Si0.5Ge0.5(100)-(2×1), with one H on each dimer atom versus amorphous SiO2 with 4.1 OH per nm², initial uptake of SiH4 with no inhibitor, precursor gas at 10 Pa
functional: transition-state theory on optB88-vdW//r2SCAN+rVV10 (no better than guessing on published processes)
remark: r2SCAN+rVV10 missed its lab check on sticking probabilities; first steps on ideal surfaces, not a film's selectivity; one patch of a glass that a learned potential made; the slab has a lower form; this approach missed its lab check on selectivity
log10 of the uptake rate on H-terminated SiGe over that on SiO2 (400 °C): -3.0
log10 of the uptake rate on H-terminated SiGe over that on SiO2 (500 °C): -2.4
log10 of the uptake rate on H-terminated SiGe over that on SiO2 (600 °C): -2.0

amorphous indium gallium zinc oxide with an atomic ratio of In:Ga:Zn = 2:1:1, In atom (bonded to 6 O at 2.10 to 2.35 Å), quenched sample no. 5, free of defects
functional: LAK on r2SCAN geometries
remark: such values missed their lab check, which had only other elements; a learned potential made the glass; the sign means little, as η is near 1
¹¹⁵In C_Q: 206 MHz

a 6-atom Au cluster on bare Ge(100), with buckled dimers (p(2×2)), lowest form found, unreacted with the surface
functional: DFT-PBEsol
remark: the same calculation in r2SCAN+rVV10 missed its lab check; may include a change of the surface itself; rests on an intact structure that is metastable against reacting with the surface
energy released per atom when isolated adatoms aggregate into the cluster (positive if exothermic): 0.44 eV
ΔE for detaching one adatom to infinite separation on the surface: 0.61 eV

cubic In₂O₃, fluorine at an interstitial site paired with fluorine at an interstitial site (Fᵢ–Fᵢ), charge -1, spin 1/2, about C1 symmetry, nucleus: In with 6 O at 2.11 to 2.24 Å, 4.64 Å from the atom with the most spin
functional: DD-PBE0 on HSE06 geometries
remark: the isotropic part lacks core polarization
Fermi contact hyperfine parameter a of ¹¹⁵In: -15.7 MHz
anisotropic ¹¹⁵In hyperfine interaction constant b (A∥ = a + 2b): 1.14 MHz

P substituting for Co at the coincidence interface of B20 CoSi(001) with Ti-terminated TiN(111), substituting for Co 1.0 Å from the interface plane, one solute atom per 1.15 nm², matched at 6:15 surface cells, rotated by 0°, TiN strained by 1.5% and -2.4%
functional: DFT-r2SCAN
remark: not checked against measurements; an idealized interface, with no sites tried inside the TiN; the host has moments that may be an artifact; the interface was relaxed in a higher electronic state
E_seg relative to a substitutional site in bulk CoSi (negative if bound): -3.12 eV

TiH₂Cl + H⁻ channel of DEA to gaseous TiH₃Cl
functional: r2SCAN-D4//ωB97X-D3(BJ)
remark: not checked against measurements
thermodynamic threshold energy at 0 K: 1.74 eV

bare Cu(111), C atom (bonded to H and 2 C; one of 4 alike) of intact adsorbed benzotriazole, coverage 1.14 per nm²
functional: r2SCAN ΔSCF on r2SCAN+rVV10 geometries
remark: its lab check passed, but had no case like this
binding energy of the C 1s photoemission line (zero at the Fermi level, calibrated using one measured line): 284.51 eV

O interstitial near the amorphous Al₂O₃/amorphous InGaZnO₄ interface, 5.3 Å into the amorphous InGaZnO4 from interface 2, bonded to 1 Ga + 1 O + 1 Zn at charge +2, bonded to 1 Ga + 2 In at charge -2
functional: TASK
remark: one site in one model; shallow levels aren't counted; its depth differs with its charge
stable charge state at the a-InGaZnO₄ VBM: 1 e
stable charge state at the CBM of amorphous InGaZnO₄: -2 e

wurtzite AlN with Ca on 16.7% of the cation sites and Hf on 16.7% of the cation sites, (0001) film at -1% biaxial strain, one quasi-random Al32Ca8Hf8N48 cell
functional: r2SCAN+rVV10
remark: this method missed its lab check
piezoelectric coupling coefficient k_t^2: 8.3 %

clean Si0.25Ge0.75(001)-2×1, band of the Si-Si stretch of SiH2 bonded to two Si (mixed with the Si-Si stretch of SiH3 bonded to Si; motion of the slab's own bonds; one mode per cell) at the reacting site after the step Si2H6(g) → Si2H5* + H* (at the two atoms of one dimer (bare Si and bare Si)), computational cell 2.5 nm² in area
functional: DFT-PBEsol
remark: not checked against measurements; the product may have lower forms; rough, from few k-points
in-plane IR intensity per cell (x + y): 28 km/mol

amorphous indium gallium zinc oxide with an atomic ratio of In:Ga:Zn = 3:1:1, Zn atom (bonded to 4 O; 2.35 Å from the defect) at interstitial H (charge -1; as a hydroxyl; nearest metals Zn at 2.3 Å, Zn at 2.5 Å, In at 2.5 Å, In at 2.8 Å and Ga at 3.0 Å)
functional: HSE06 on r2SCAN geometries
remark: such values missed their lab check; a learned potential made the glass; metals trap two of the electrons, and in HSE06 such forms are almost never as stable as charge +1; includes a lasting rearrangement of the glass
⁶⁷Zn quadrupole coupling constant (C_Q): 34.1 MHz

TiN(111) slab with NH groups filling all the positions that would continue the N sublattice, RuO4 adsorbed, 0.93 nm² supercell, gas pressure 10 Pa
functional: transition-state theory on optB88-vdW//r2SCAN+rVV10
remark: not checked against measurements; a structure isn't fully relaxed; includes a rearrangement of the surface
log10 of the equilibrium site occupancy (fraction of sites) by the intact molecule at 250 °C, neglecting reactions: 0.0

CH₃C(C)CH₂* → CH₃C(C)CH* + H* on the Si-terminated TaSi₂(10-12) surface
functional: r2SCAN+rVV10//rev-vdW-DF2
remark: the same calculation in rev-vdW-DF2 missed its lab check; the surface itself rearranges
energy barrier for the surface reaction from the adsorbed initial state: 0.69 eV

N solutes at the coherent Σ3 (112) twin, tilt axis [1-10], in bcc Mo, solute coverage of 1.37 nm⁻²
functional: DFT-r2SCAN
remark: this method missed its lab check
strongest-binding-site segregation energy, relative to the most stable site in bulk Mo (negative if bound): -1.46 eV

H-elimination step cyclo[C(CH₂CH₃)CH₂CH₂CH₂CH]* → cyclo[C(CH₂CH₃)CH₂CH₂CHCH]* + H* on an Ir(111) slab
functional: harmonic transition-state theory on r2SCAN+rVV10//rev-vdW-DF2
remark: the same calculation in rev-vdW-DF2 missed its lab check on barriers
200 °C forward rate constant, log10(k/s⁻¹): 10.1
300 °C forward rate constant, log10(k/s⁻¹): 10.6
400 °C forward rate constant, log10(k/s⁻¹): 11.0
log10 of the backward rate constant in site⁻¹ s⁻¹ at 300 °C and unit coverages: 4.9
log10 of the reactive sticking coefficient at 300 °C: 0.0

gas-phase reaction Al(Me-amd)(CH3)2 → Al(CH3NC(CH2)NCH3)(CH3) + CH4, Me-amd: N,N'-dimethylacetamidinate
functional: transition-state theory on r2SCAN-D4//PBE0-D3(BJ) with Lindemann falloff
remark: the same calculation in ωB97M-V missed its lab check on main-group rates
log10 of the first-order rate constant in s⁻¹ at 300 °C under 100 Pa of N₂: -10.2

low-density amorphous InGaZnO₄ (4.75 g/cm³), Zn atom (bonded to 4 O at 1.95 to 2.09 Å), quenched sample no. 5, free of defects
functional: DFT-r2SCAN
remark: such values missed their lab check; a learned potential made the glass
⁶⁷Zn quadrupole coupling constant (C_Q): 22.9 MHz
η (EFG): 0.28

gas-phase dissociative ionization e⁻ + ZrCpBr → ZrCp + Br⁺ + 2 e⁻
functional: PBE0-D3(BJ)//ωB97X-D3(BJ)
remark: not checked against measurements; a ground state's spin is unsure
thermodynamic threshold energy at 0 K: 16.61 eV

AlN, manganese substituting for aluminum (Mn_Al), ground-state configuration in each charge state
functional: DFT-HSE06
remark: not checked against measurements
formation energy relative to the unstrained crystal at -1.5% hydrostatic volume strain, defect charge 0: 56 meV
formation energy relative to the unstrained crystal at +1.5% hydrostatic volume strain, defect charge 0: -55 meV
strain-induced shift in formation energy under -2% in-plane biaxial strain on (001), charge state q = 0: 238 meV
strain-induced shift in formation energy under +2% in-plane biaxial strain on (001), charge state q = 0: -262 meV
E_form(ε = -1%) − E_form(ε = 0), uniaxial σ ∥ [100], q = 0, lowest-energy orientation: 42 meV
E_form(ε = +1%) − E_form(ε = 0), uniaxial σ ∥ [100], q = 0, lowest-energy orientation: -47 meV

a Ga dangling bond (backed by three N) near the interface of Si3N4 on the polar faces of GaN, 0.6 Å into the GaN from interface 1, the Ga face, (0001), of GaN against Si3N4, total charge 0, reaction: Ga-H + HF → Ga-F + H2
functional: RPBE
remark: one path at one site in one model; a doubtful saddle; no saddle lies above both ends; not checked against measurements
E(TS) w.r.t. isolated passivated site (q = 0) + gas-phase HF: 2.32 eV

a-TiO₂ with an OH site density of 4.1 sites/nm², reaction [C2H5O]* + Hf(NMe2)4 → NMe2* + [C2H5O]Hf(NMe2)3 (Hf(NMe2)4 = tetrakis(dimethylamido)hafnium) at a full inhibitor layer of ethanol (bound by EtOH + OH* → C2H5O* + H2O; 4.1 per nm²), less one molecule per cell,, 1.46 nm² of surface per supercell
functional: HSE06-D3(BJ)//r2SCAN+rVV10
remark: not checked against measurements; one patch of a glass that a learned potential made
E(separated products) − E(separated reactants): 0.03 eV

amorphous indium gallium zinc oxide with an atomic ratio of In:Ga:Zn = 1:3:2, O atom (bonded to 2 In and 1 Ga; to 3 In and 1 Ga without the defect; 3.88 Å from the defect) at interstitial H (charge -1; as a hydroxyl; nearest metals Zn at 2.4 Å, Zn at 2.5 Å, Ga at 2.5 Å, Zn at 2.8 Å and In at 3.1 Å)
functional: HSE06 on r2SCAN geometries
remark: such values missed their lab check; a learned potential made the glass; metals trap two of the electrons, and in HSE06 such forms are almost never as stable as charge +1; includes a lasting rearrangement of the glass
C_Q(¹⁷O): 2.93 MHz

gas-phase dissociative ionization e⁻ + GeMe3(vinyl) → GeMe2(vinyl)⁺ + CH3 + 2 e⁻
functional: r2SCAN-D4//ωB97X-D3(BJ)
remark: not checked against measurements
thermodynamic threshold energy at 0 K: 9.39 eV

a free-standing (110) film of 8 cation layers cut from polar orthorhombic (Pca21) HfO2, polar axis c, with 3 NH3 taken up on each face per 36 Å² cell
functional: r2SCAN+rVV10
remark: not checked against measurements; some molecules are loosely bound and turn easily; sensitive to the arrangement of H; the k-mesh can miss a band edge
two-surface average ionization energy (IE): 5.23 eV
EA (average of both surfaces): 0.82 eV
theoretical band gap (counting any surface states): 4.4 eV

GaN, rhenium substituting for gallium (Re_Ga), M_tot = 2 μ_B at q = +2, M_tot = 1 μ_B at q = +1
functional: DD-r2SCAN
charge-state transition level (+1/+2) referenced to the VBM: 2.31 eV
charge-state transition level (+1/+2) under the CBM: 1.38 eV

yttrium-doped wurtzite Al₀.₇₅Sc₀.₂₅N (8.33% of cation sites), (0001) film, equibiaxial strain +1%, one SQS realization, cell contents Al₃₂Sc₁₂Y₄N₄₈
functional: r2SCAN+rVV10
remark: this method missed its lab check
high-frequency relative permittivity ε_∞ perpendicular to c: 5.05
ε∞ (E ∥ c): 5.25

Si(111) terminated with one H per outermost Si atom, etch step (*Si)GeH2(OH) + HF(g) → *SiH + GeH2F(OH)(g) (HF breaking the last Ge-Si back bond), periodic surface cell, 1.15 nm² in area
functional: ωB97M-V//r2SCAN+rVV10
remark: r2SCAN+rVV10 missed its lab check on barriers
barrier height measured from the adsorbed state: 2.16 eV
E_TS relative to the separated reactants: 1.64 eV
backward barrier from the adsorbed product state: 2.14 eV

hexagonal GaP (space group P6₃mc, No. 186), (10-10) inversion domain boundary with the Holt structure, with an in-plane translation away from the ideal structure
functional: LDA on r2SCAN geometries
remark: not checked against measurements
planar fault energy: 472 mJ/m²

gas-phase dissociation CH2=CMeCOOMe → CH3OC(O)CCH2 + CH3, parent molecule: methyl methacrylate
functional: PBE0-D3(BJ)//ωB97X-D3(BJ)
remark: not checked against measurements
D_0: 4.23 eV

the reaction SiI2OH* → SiI2* + OH* on Si-terminated tetragonal WSi2(112)
functional: harmonic transition-state theory on r2SCAN+rVV10//rev-vdW-DF2
remark: the same calculation in rev-vdW-DF2 missed its lab check on barriers; a pose with a barely broken bond is lower; no saddle, as the path falls straight to the products
log10 of the backward rate constant in site⁻¹ s⁻¹ at 300 °C and unit coverages: 9.2

gas-phase dissociative electron attachment e⁻ + SiH3(CH2SiMe3) → SiH3⁻ + CH2SiMe3
functional: ωB97M-V//ωB97X-D3(BJ)
remark: not checked against measurements
thermodynamic threshold energy at 0 K: 2.36 eV

hexagonal ReHfSi (space group P-62m, No. 189), crystal structure from r2SCAN
functional: r2SCAN+SOC
resistivity–mean free path product for transport along a, constant-λ approximation: 68.0 ×10⁻¹⁶ Ω m²
ρλ along the c axis at constant λ: 19.0 ×10⁻¹⁶ Ω m²
ratio λ/⟨σ⟩ of mean free path to direction-averaged conductivity (constant λ): 36.5 ×10⁻¹⁶ Ω m²